{"compound": "(001)-oriented Ta3NbHg surface", "space_group": "P4/nmm", "method": "r2SCAN", "work function [eV]": 4.42}
{"compound": "BN", "space_group": "R3m", "method": "r2SCAN", "formation energy [eV per atom]": -1.31, "measured": "BN (phase not stated): formation enthalpy -254.4 kJ/mol (298 K)"}
{"compound": "WSi2P4", "space_group": "R3m", "method": "HSE06", "calculated band gap [eV]": 0.76}
{"compound": "(001)-oriented Ti3NbGaGe7 surface", "space_group": "Imm2", "method": "BEEF-vdW, on RPBE's structures", "adsorption energy of H by BEEF-vdW [eV]": 0.08, "adsorption energy of N by BEEF-vdW [eV]": 0.08, "adsorption energy of H less that of N by BEEF-vdW [eV]": 0.00}
{"compound": "Sc2CrZrGe4Se12", "space_group": "C2", "system": "(10-1) surface", "method": "r2SCAN+rVV10", "surface energy [J/m²]": 0.38}
{"compound": "barium copper tin selenide (BaCu2SnSe4)", "space_group": "Ama2", "method": "the study of doping limits (r2SCAN+rVV10, against HSE06's band edges)", "p-type doping limit above the valence-band top [eV]": 0.20, "n-type doping limit below the conduction-band bottom [eV]": 0.51}
{"compound": "Sc2Ru3Ga", "space_group": "Cmmm", "method": "r2SCAN", "formation energy [eV per atom]": -0.52}
{"compound": "La6NbO12", "space_group": "R-3", "method": "r2SCAN", "remark": "with most of the surface rearranged", "mean surface energy of the equilibrium shape [J/m²]": 0.54, "share of the equilibrium shape on its main form of face [%]": 84, "flatness of the equilibrium shape": 1, "elongation of the equilibrium shape": 1.31, "sphericity of the equilibrium shape": 0.83, "formation energy of a 5 nm particle [eV per atom]": -3.407}
{"compound": "(10-10)-oriented GaZr3N2 surface", "space_group": "P6_3/mmc", "method": "r2SCAN", "work function [eV]": 3.24}
{"compound": "ThNiIrGa2", "space_group": "P4/nmm", "method": "r2SCAN", "shear modulus [GPa]": 52.5, "Young's modulus [GPa]": 141}
{"compound": "trizinc diarsenate (Zn3(AsO4)2)", "space_group": "Cmce", "method": "HSE06", "calculated band gap [eV]": 3.84}
{"compound": "Ba31O30(OH)Br", "space_group": "I4mm", "method": "PBE0", "formation energy [eV per atom]": -2.54}
{"compound": "Ag4InNbS6", "space_group": "P3", "method": "r2SCAN", "shear modulus [GPa]": 16, "Young's modulus [GPa]": 45}
{"compound": "Ba6Sc2Al3IrO15", "space_group": "P-6m2", "method": "r2SCAN", "formation energy [eV per atom]": -3.08}
{"compound": "Cu6Se3S", "space_group": "Cmm2", "method": "r2SCAN", "density [g/cm³]": 6.43, "energy above competing phases [meV/atom]": 3, "cohesive energy [eV/atom]": 3.60, "states at Fermi level [per eV per atom]": 0.77}
{"compound": "Ni26Bi15S16", "space_group": "Pm", "method": "r2SCAN", "volume [Å³ per atom]": 18.0}
{"compound": "Zr32WAl15C16", "space_group": "P6_3/mmc", "method": "r2SCAN", "formation energy [eV per atom]": -0.70}
{"compound": "IrSiTe", "space_group": "C2/c", "method": "r2SCAN+rVV10", "magnetic moment [μB per atom]": 0.00}
{"compound": "moganite (SiO2)", "space_group": "C2/c", "method": "PBEsol", "formation energy [eV per atom]": -2.85, "measured": "SiO2 (phase not stated): formation enthalpy -217.7 kcal/mol (298 K, crystalline)"}
{"compound": "TaPt2S4", "space_group": "C2/m", "method": "r2SCAN+rVV10", "volume [Å³ per atom]": 21.2}
{"compound": "Cs8Pb7SnO12", "space_group": "Pm", "method": "DD-RSH-CAM", "calculated band gap by DD-RSH-CAM [eV]": 4.27}
{"compound": "high-pressure clinoenstatite (magnesium metasilicate)", "system": "(110)-oriented surface", "method": "r2SCAN", "surface energy [J/m²]": 1.10}
{"compound": "LaGdO3", "space_group": "Pnma", "system": "(100) surface", "method": "r2SCAN", "ionization energy [eV]": 5.17}
{"compound": "HgBeTe2", "space_group": "P-4m2", "method": "r2SCAN+rVV10", "magnetic moment [μB per atom]": 0.00}
{"compound": "(001)-oriented TaTe surface", "space_group": "P4/nmm", "method": "r2SCAN+rVV10", "work function [eV]": 3.79}
{"compound": "VW6MnZn8Al16", "space_group": "Pm", "method": "r2SCAN+rVV10", "remark": "the magnetic order is undecided", "magnetic moment [μB per atom]": 0.08}
{"compound": "Sr3MgOs2Si3", "space_group": "P4/nmm", "method": "PBEsol", "shear modulus [GPa]": 37, "Young's modulus [GPa]": 88}
{"compound": "RbTaV2O8", "space_group": "P2/c", "method": "r2SCAN+rVV10", "volume [Å³ per atom]": 12.8}
{"compound": "Ba4Sc2Si2O11", "space_group": "R-3m", "method": "HSE06", "calculated band gap [eV]": 5.89}
{"compound": "(010)-oriented La2SbN surface", "space_group": "C2/c", "method": "r2SCAN+rVV10", "surface energy [J/m²]": 0.60}
{"compound": "La4GeN3", "space_group": "P21/m", "method": "r2SCAN", "bulk modulus [GPa]": 93}
{"compound": "Li2CdGeO4", "space_group": "Pmn2_1", "method": "HSEsol", "calculated band gap [eV]": 4.21}